Calculated properties

According to r²SCAN, Y₂Si₂O₇ (001) (P4₁2₁2) has a valence band maximum below the vacuum level of 5.79 eV. According to r2SCAN+rVV10, Ba₂AgP (321) (Fm-3m) has a valence band maximum below the vacuum level of 2.67 eV. At the r²SCAN level, the (111) surface of ErBO3 (P-1) (remark: 4f levels left out) shows a valence band maximum below the vacuum level of 6.56 eV. At the r²SCAN level, PtSnO₄ (110) (P2/c) shows a valence band maximum below the vacuum level of 6.66 eV. According to GGA-PBEsol, the (100) surface of CaGa2O4 (P212121) has a valence band maximum below the vacuum level of 5.67 eV. At the r²SCAN level, GaAl₄N₅ (11-20) (R3m) shows a valence band maximum below the vacuum level of 5.70 eV. At the r²SCAN level, Os₂Ga₅Al (100) (Cmm2) shows a valence band maximum below the vacuum level of 4.47 eV. According to r²SCAN, Ti₂PoO₆ (10-1) (C2) has a valence band maximum below the vacuum level of 6.68 eV. According to r²SCAN, Cs₄SnO₄ (110) (P-42₁c) has a valence band maximum below the vacuum level of 3.00 eV. At the r2SCAN+rVV10 level, InSn₂Br₅ (001) (I4/mcm) shows a valence band maximum below the vacuum level of 6.12 eV. According to r2SCAN+rVV10, the (001) surface of CsMoOBr3F2 (P-1) has a valence band maximum below the vacuum level of 7.37 eV. According to r2SCAN+rVV10, Mg₄Se₃S (11-20) (R3m) has a valence band maximum below the vacuum level of 6.39 eV. According to r2SCAN+rVV10, RuW₂Te₄ (001) (P-1) has a valence band maximum below the vacuum level of 4.87 eV. According to r²SCAN, the (120) surface of Sc2O3 (Pna21) has a valence band maximum below the vacuum level of 6.21 eV. At the r²SCAN level, the (011) surface of Ga2OF4 (P-1) shows a valence band maximum below the vacuum level of 9.61 eV. According to r²SCAN, wurtzite-kesterite Cu₂ZnSiS₄ (010) has a valence band maximum below the vacuum level of 5.25 eV. According to r²SCAN, the (110) surface of half-Heusler ZrCoSb (F-43m) (no spin) has a valence band maximum below the vacuum level of 4.03 eV. According to r2SCAN+rVV10, a (100) slab of (ClF₂)(AsF₆) (C2/c) has a valence band maximum below the vacuum level of 9.69 eV. According to r²SCAN, Zn₄CoS₅ (120) (I-4) has a valence band maximum below the vacuum level of 6.08 eV. According to r²SCAN, the (01-11) surface of Sr2SF2 (P-3m1) has a valence band maximum below the vacuum level of 4.79 eV. According to r²SCAN, BaLa₂S₂F₄ (001) (I4/mmm) has a valence band maximum below the vacuum level of 5.64 eV. According to r²SCAN, ZnH₂ (221) (P4₂/mnm) has a valence band maximum below the vacuum level of 5.70 eV. According to r²SCAN, BiSnSbO₆ (0001) (P312) has a valence band maximum below the vacuum level of 5.76 eV. At the r²SCAN level, a (310) slab of Lu₂O₂(SO₄) (C2/c) shows a valence band maximum below the vacuum level of 7.09 eV.